r2SCAN+U run on iron oxyfluoride (P6_3/mmc) finished: formation energy = -2.0 eV/atom
r2SCAN+rVV10 run on WS4 (tungsten sulfide) (P4/mcc) finished: formation energy = -0.2 eV/atom
r2SCAN+rVV10 run on SiAs4Te7 (P-3m1) finished: formation energy = 0.0 eV/atom
r2SCAN+rVV10 run on ScAlNb2Te6 (Imm2) finished: formation energy = -0.7 eV/atom
r2SCAN+rVV10 run on LiZnIn3Bi4 (P-42m) finished: formation energy = -0.1 eV/atom
r2SCAN meta-GGA run on Cd7CoCr22S40 (cadmium cobalt chromium sulfide) (C2) finished: formation energy = -1.0 eV/atom
r2SCAN meta-GGA run on Ru4Si3 (ruthenium silicide) (Pnma), spin polarisation off finished: formation energy = -0.6 eV/atom
r2SCAN+rVV10 run on ZrVTe4 (zirconium vanadium telluride) (P2_1/m) finished: formation energy = -0.7 eV/atom
r2SCAN+rVV10 run on FeY4As4O (P2_1/m) finished: formation energy = -1.8 eV/atom
r2SCAN+rVV10 run on GeSb2S7 (P63cm) finished: formation energy = 0.0 eV/atom
r2SCAN+rVV10 run on Cu2Hg2SnO5 (copper mercury tin oxide) (P1) finished: formation energy = -0.9 eV/atom
r2SCAN meta-GGA run on Sr6O14 (P-1) finished: formation energy = -1.8 eV/atom
r2SCAN+rVV10 run on HfNi4As4 (hafnium nickel arsenide) (P2_1/m) finished: formation energy = -0.4 eV/atom
r2SCAN+rVV10 run on Ge2TaSe4 (P6_3/mmc) finished: formation energy = -0.5 eV/atom
r2SCAN+U run on ZnFeInO4 (zinc iron indium oxide) (R3m) finished: formation energy = -1.8 eV/atom
r2SCAN meta-GGA run on TiMo3C4 (R-3m) finished: formation energy = -0.3 eV/atom